Within PBEsol on r²SCAN+rVV10 geometries, a free-standing (110) film of 6 cation layers cut from tetragonal (P42/nmc) Hf0.5Zr0.5O2 (indexed on a 3.6 × 3.6 × 5.2 Å cell, Hf and Zr in alternate planes, with 1 × (O replaced by NH) on each face per 26 Å² cell) (remark: not checked against measurements; the bare film is only metastable; it may have no barrier to the lower form; only metastable) is found to have a reaction energy ΔE per replacement of O with NH on the pristine film, consuming NH3 and releasing H2O (negative if favourable) of 0.839 eV.